## monoclinic NiCu2GeO4 (space group P2/m)
r2SCAN+U results
Cu-projected mean phonon frequency: 165 cm⁻¹
Ni-projected mean phonon frequency: 247 cm⁻¹
Ge-projected mean phonon frequency: 275 cm⁻¹
O-projected mean phonon frequency: 508 cm⁻¹